## yttrium iron chromium oxide Y2FeCrO6 in P2_1/c, #14
r2SCAN+U results
C46: -1.7 GPa

## C28H34N8O4Se2 in P-1
r2SCAN+rVV10 results
energy above hull (E_hull): 168 meV/atom
energy of cohesion: 4.78 eV per atom
density: 1.73 g/cm3

## titanium vanadium oxide TiV3O8 in P1, #1
r2SCAN+U results
mean Bader atomic volume of titanium: 7.2 Å^3
mean Bader atomic volume of vanadium: 7.1 Å^3
mean Bader atomic volume of oxygen: 13.6 Å^3

## C13H18N4O2S in P-1, #2
r2SCAN+rVV10 results
N 2p PDOS per atom integrated over occupied states: 3.4
N 2p-band center vs. VBM (occupied states): -4.77 eV
S 3p PDOS per atom integrated over occupied states: 4.4
S 3p-band center vs. VBM (occupied states): -1.22 eV

## NaAmP2S6 in P-1
r2SCAN results
calculated E_g^dir: 0.31 eV
calculated SOC-corrected band gap: 0.26 eV

## barium silver mercury oxide BaAg2Hg2O4 in P4/nbm, #125
r2SCAN results
bulk modulus divided by modulus of rigidity: 2.85
longitudinal sound velocity: 3.21 km/s
v_t: 1.57 km/s
mean sound velocity v_m: 1.76 km/s
θ_Debye: 199 K
minimum lattice thermal conductivity: 0.51 W/mK

## copper scandium sulfide Cu5ScS4 in Immm, #71
r2SCAN results
formation energy: -0.63 eV per atom

## La3AcRu intermetallic in C2/m, #12
r2SCAN results
density of states at the Fermi level with spin-orbit coupling: 1.07 per eV per atom